LDA predicts that HfTaB4 (space group P6/mmm, no. 191) has an energy of formation of -0.94 eV per atom.

r²SCAN predicts that Ga3GeCN3 (space group Pm) has an energy of formation of -0.38 eV per atom.